First-principles data

compound	case	method	remark	result
O vacancy close to the GaN(0001)/Al2O3 interface	0.8 Å into amorphous Al2O3 from interface 1 (Ga face, (0001), of GaN)	HSE06	one site in one model; a metastable level; a lower structure may be missing; this method missed its lab check	(+2/+1) charge transition level above the VBM of GaN 2.27 eV
interstitial H near the interface of SiO2 on the polar faces of GaN	5.0 Å into the GaN from interface 1, the Ga face, (0001), of GaN against SiO2, bonded to 1 N at charge +1, bonded to 3 Ga at charge -1	HSE06	one site in one model; this method missed its lab check	(+1/-1) charge transition level above the VBM of GaN 2.85 eV; E_c − E(+1/-1), GaN 0.36 eV; defect level (+1/-1) above E_V of a-SiO2 3.87 eV; depth of the (+1/-1) defect level below the conduction band edge of amorphous SiO2 3.60 eV